{"compound": "N_O point defect close to the interface of amorphous SiO2 on amorphous InGaZnO4", "system": "mixed Ga/In/Zn coordination (1/1/2), 3.0 Å inside a-InGaZnO4 from interface 1", "method": "TASK", "remark": "one site in one model; a metastable level in HSE06; the glass itself may hold the carrier; includes a wider rearrangement of the stack; not converged with the cell's size; an unsure charge correction; its depth differs with its charge; the same calculation in HSE06 missed its lab check", "Fermi level above the amorphous InGaZnO4 VBM at which charge states +4 and +3 have equal formation energy [eV]": 1.90}
{"compound": "oxygen interstitial near the heterointerface of an amorphous Al2O3 film on amorphous InGaZnO4", "system": "6.0 Å into amorphous InGaZnO4 from interface 2, bonded to 2 O at charge +2 and to 1 Ga + 3 In + 1 Zn at charge -2", "method": "DFT-HSE06", "remark": "one site in one model; a metastable level; the defect moves or rebonds away from this site; not converged with the cell's size; this method missed its lab check", "Fermi level above the amorphous InGaZnO4 VBM at which charge states +1 and 0 have equal formation energy [eV]": 1.05, "depth of the (+1/0) defect level below the conduction band edge of amorphous InGaZnO4 [eV]": 1.58, "Fermi level above the amorphous Al2O3 VBM at which charge states +1 and 0 have equal formation energy [eV]": 0.98, "depth of the (+1/0) defect level below the conduction band edge of amorphous Al2O3 [eV]": 4.46}
{"compound": "oxygen interstitial near the heterointerface of an amorphous HfO2 film on amorphous InGaZnO4", "system": "depth 6.9 Å in a-InGaZnO4 from interface 2, q = 0: 1 In, 1 O and 1 Zn neighbours, q = -2: 1 Ga and 3 Zn neighbours", "method": "DFT-HSE06", "remark": "one site in one model; the glass itself may hold the carrier; includes a wider rearrangement of the stack; the defect moves or rebonds away from this site; not converged with the cell's size; its depth differs with its charge; this method missed its lab check", "Fermi level above the amorphous InGaZnO4 VBM at which charge states 0 and -2 have equal formation energy [eV]": 1.66, "depth of the (0/-2) defect level below the conduction band edge of amorphous InGaZnO4 [eV]": 0.96, "Fermi level above the amorphous HfO2 VBM at which charge states 0 and -2 have equal formation energy [eV]": 1.10, "depth of the (0/-2) defect level below the conduction band edge of amorphous HfO2 [eV]": 4.46}